Computed values

At the scalar-relativistic LDA level, the isolated neutral Ti–Cr diatomic system (lowest electronic state found, relative to the separate atoms) (remark: not checked against measurements) shows a potential energy of interaction with the atoms 0.2 Å apart of 9918.3 eV, a potential energy of interaction with the atoms 0.25 Å apart of 6155.8 eV, a potential energy of interaction with the atoms 0.3 Å apart of 3959.2 eV, a potential energy of interaction with the atoms 0.35 Å apart of 2643.8 eV, a potential energy of interaction with the atoms 0.4 Å apart of 1839.6 eV and a potential energy of interaction with the atoms 0.45 Å apart of 1331.4 eV.